First-principles data

Q: What does rev-vdW-DF2//r²SCAN+rVV10 give for NH3 adsorbed on bare anatase TiO2(101) (coverage 0.86 per nm², intact)?
A: The E_slab+ads − E_slab − E_ads,free is -1.16 eV.

Q: What does PBEsol give for wurtzite-structure Al0.67Sc0.33N containing 4.17 at.% calcium and 4.17 at.% silicon relative to total cations (stress-free, one quasi-random Al28Sc16Si2Ca2N48 cell, single domain) (remark: not checked against measurements)?
A: The 33 component of the piezoelectric stress tensor e is 2.49 C/m², the 31 component of the piezoelectric stress tensor e is -0.68 C/m², the 15 component of the piezoelectric stress tensor e is -0.29 C/m² and the e31,f is -2.41 C/m².

Q: What does RPBE//rev-vdW-DF2 give for adsorbed CH3C(CH2)NCCHN on Al/Co-terminated CoAl(110) (remark: the same calculation in rev-vdW-DF2 missed its lab check)?
A: The formation energy relative to CH4(g), NH3(g) and H2(g) is 7.82 eV.

Task: estimate the r²SCAN+rVV10 result for the reaction Si-Si + H2 → Si-H + H-Si of one molecule with one Si-Si bond in a-Si:H with 10 at.% H (H12Si108 model) (at one 2.34 Å bond picked for a low transition state, with the attacked Si bonded to 4 Si, and the leaving Si to 4 Si at angles of 93°, 104° and 139° to the bond, in the product) (remark: a learned potential made the glass).
Answer: Bader charge on Si at the site of attack 0.55 e, Bader charge on the leaving Si atom 0.61 e, net atomic charge of the molecule's attacking H from Bader analysis -0.65 e and q_Bader(transferred H) -0.64 e

Task: estimate the harmonic transition-state theory on r²SCAN+rVV10//rev-vdW-DF2 result for breakdown of CCHCHCCHC already adsorbed on cobalt (0001) into CCHCHC* and CHC* (remark: the same calculation in rev-vdW-DF2 missed its lab check on barriers; its magnetic state may differ from rev-vdW-DF2's; the saddle has no imaginary mode on a rigid slab; the barrier may be too low, as DFT didn't follow the whole path).
Answer: lg(k_fwd/s⁻¹) at 200 °C 3.6, lg(k_fwd/s⁻¹) at 300 °C 5.4, lg(k_fwd/s⁻¹) at 400 °C 6.6 and log10 of the reverse rate coefficient in s⁻¹ per surface site at 300 °C, for unit coverages of the reacting species 4.0

Task: estimate the PBE0-D3(BJ) result for the gas-phase reaction AlMe3(NHMe2) → AlMe3 + HNMe2.
Answer: d_reactant(Al-N), leaving ligand 2.073 Å, total Wiberg-Mayer bond order to the dissociating ligand 0.39, relaxed force constant of the bond that breaks 103 N/m, q_Bader(leaving ligand) in the reactant 0.02 e and electronic dissociation energy with fragments kept at their geometries in the reactant 148 kJ/mol

Task: estimate the PBE0-D3(BJ)//ωB97X-D3(BJ) result for gas-phase TiF2(NH3) fragmentation yielding TiF2 and NH3 (remark: not checked against measurements).
Answer: bond strength (BDE, 0 K) 1.23 eV

Task: estimate the r²SCAN ΔSCF on r²SCAN+rVV10 geometries result for an O atom (in Cl3H2HfO3Sn; bonded to H and Sn; accepting an H bond from O) of the adsorbed product of the step Sn-O-H* + HfCl4 → Sn-O-HfCl3* + HCl (earlier: SnCl4 binds at O-H and loses Cl as HCl, then H2O replaces the grafted group's Cl with OH, releasing HCl (three times)) on α-cristobalite SiO2(101) surface with 4.9 single silanol groups per nm² (coverage 0.61 per nm²) (remark: its lab check passed, but had no case like this; the product may have lower forms).
Answer: O 1s core-electron binding energy (CEBE) from the adsorbate-free substrate's vacuum level on a scale anchored to one measured line 538.66 eV, ΔBE(O 1s) vs. the substrate peak 0.69 eV, initial-state O 1s chemical shift referenced to the substrate signal 0.84 eV and final-state contribution to the O 1s core-level shift relative to the substrate peak -0.15 eV